Q: What does N12 give for monoclinic AuAg₄In [Pm]?
A: The volume per atom is 17.9 Å^3/atom.

Task: estimate the PBEsol result for monoclinic La₂AuZnAg₂ [Cm].
Answer: volume per atom 22.9 Å^3/atom